Calculated properties

crystal & space group & case & method & static permittivity, as AMSET was given it & polar phonon's effective energy [meV] \\
\hline
orthorhombic CdMgSb$_4$ & F222 & temperature: 600, bands: hse06, carriers: holes, doping: 19 & phonons at Γ and the response to a field (r²SCAN+rVV10) & 20.3 & 13 \\
orthorhombic WO$_3$ & Pbcm & - & phonons at Γ and the response to a field (r²SCAN) & 41.2 & 82 \\
Pb8S11 & C2 & temperature: 300, bands: hse06, carriers: holes, doping: 19 & phonons at Γ and the response to a field (r²SCAN+rVV10) & 137.3 & 26 \\
PdGa2Te4 & I4/m & temperature: 600, bands: hse06, carriers: electrons, doping: 19 & phonons at Γ and the response to a field (r²SCAN) & 13.6 & 22 \\
ScInSe2 & R-3m & temperature: 300, bands: hse06, carriers: electrons, doping: 19 & phonons at Γ and the response to a field (r²SCAN+rVV10) & 40.7 & 19 \\
CdSbP & P41212 & temperature: 600, bands: hse06, carriers: electrons, doping: 19 & phonons at Γ and the response to a field (r²SCAN) & 13.3 & 17 \\
Ag2MgGeSe4 & I-42m & temperature: 900, bands: hse06, carriers: holes, doping: 19 & phonons at Γ and the response to a field (r²SCAN) & 9.9 & 26 \\
stannite CdCu$_2$SiTe$_4$ & I$\bar{4}$2m & temperature: 900, bands: hse06, carriers: electrons, doping: 19 & phonons at Γ and the response to a field (r²SCAN) & 12.7 & 19 \\
monoclinic Hg$_2$AsP$_3$ & Pc & temperature: 600, bands: hse06, carriers: holes, doping: 19 & phonons at Γ and the response to a field (r²SCAN+rVV10) & 16.5 & 11 \\
monoclinic ZnCd$_2$MgSb$_4$ & Pc & temperature: 600, bands: hse06, carriers: holes, doping: 19 & phonons at Γ and the response to a field (r²SCAN) & 26.4 & 13 \\
K2Na2Sn2Sb2IBr & R3m & temperature: 600, bands: hse06, carriers: electrons, doping: 19 & phonons at Γ and the response to a field (r²SCAN+rVV10) & 10.4 & 18 \\
tetragonal BaGe$_2$As$_2$ & P4$_2$mc & temperature: 900, bands: hse06, carriers: holes, doping: 19 & phonons at Γ and the response to a field (r²SCAN) & 19.8 & 16 \\
orthorhombic Bi$_2$SeS$_2$ & Pnma & - & phonons at Γ and the response to a field (r²SCAN+rVV10) & 64.4 & 23 \\
rhombohedral AlGaTe$_2$ & R3m & temperature: 600, bands: hse06, carriers: electrons, doping: 19 & phonons at Γ and the response to a field (r²SCAN+rVV10) & 9.4 & 30 \\
tetragonal Ga$_2$GeTe & I$\bar{4}$2d & temperature: 300, carriers: holes, doping: 19 & phonons at Γ and the response to a field (r²SCAN+rVV10) & 16.1 & 23 \\
orthorhombic SnGeSeS & Pmc2$_1$ & temperature: 900, bands: hse06, carriers: holes, doping: 19 & phonons at Γ and the response to a field (r²SCAN+rVV10) & 28.7 & 22 \\